When the (H(i) + V(P)) complex in zinc-blende gallium phosphide (space group F-43m) (charge -1, spin 1/2, about Cs symmetry, nucleus: P with 4 Ga at 2.35 to 2.39 Å, 2.39 Å from the atom with the most spin, mean of 2 alike) is calculated with DD-PBE0 on HSE06 geometries (remark: the isotropic part lacks core polarization), the ³¹P Fermi contact hyperfine constant is 100 MHz and the b(³¹P) (A∥ = a + 2b) is 14.5 MHz.